{"compound": "monoclinic HfO2", "space_group": "P21/c", "system": "Ni on Hf's site, charge +2, spin 1, about C1 symmetry, nucleus: O with 1 Ni at 1.94 Å and 2 Hf at 2.33 to 2.48 Å, with the most spin", "method": "r2SCAN on HSE06 geometries", "remark": "a lower, rearranged state exists", "¹⁷O quadrupole coupling constant [MHz]": -10.5, "atomic spin population (Voronoi partitioning) [electrons]": 0.857}
{"compound": "alpha-alumina", "system": "aluminum interstitial (Al_i), charge +2, spin 1/2, about C3 symmetry, nucleus: O with 4 Al at 1.85 to 1.97 Å, 4.34 Å from the atom with the most spin, mean of 3 alike", "method": "r2SCAN on HSE06 geometries", "remark": "this charge is never the stable one", "¹⁷O quadrupole coupling constant [MHz]": 2.08, "atomic spin population (Voronoi partitioning) [electrons]": 0.005}
{"compound": "alpha-quartz silica", "system": "vacancy–fluorine defect pair (VO–FO), charge 0, spin 1/2, about C1 symmetry, nucleus: O with 2 Si at 1.61 to 1.62 Å, 3.41 Å from the atom with the most spin", "method": "r2SCAN on HSE06 geometries", "¹⁷O quadrupole coupling constant [MHz]": -5.14, "atomic spin population (Voronoi partitioning) [electrons]": 0.019}
{"compound": "IGZO (InGaZnO4)", "space_group": "#10", "system": "oxygen–silicon defect pair (O_i–Si_Ga), Ga and Zn ordered in rows, charge 0, spin 1/2, about C1 symmetry, nucleus: O with 1 Si at 1.70 Å and 1 Ga at 1.83 Å, 2.02 Å from the atom with the most spin", "method": "r2SCAN on HSE06 geometries", "remark": "this charge is never the stable one", "¹⁷O quadrupole coupling constant [MHz]": 7.06, "atomic spin population (Voronoi partitioning) [electrons]": 0.413}
{"compound": "HZO (HfZrO4)", "space_group": "#7", "system": "hydrogen interstitial (H_i), polar orthorhombic phase, Hf and Zr in alternate (001) planes, charge 0, spin 1/2, about C1 symmetry, nucleus: O with 2 Zr at 2.12 to 2.29 Å and 2 Hf at 2.13 to 2.20 Å, 2.29 Å from the atom with the most spin", "method": "r2SCAN on HSE06 geometries", "remark": "this charge is never the stable one", "¹⁷O quadrupole coupling constant [MHz]": -1.25, "atomic spin population (Voronoi partitioning) [electrons]": 0.029}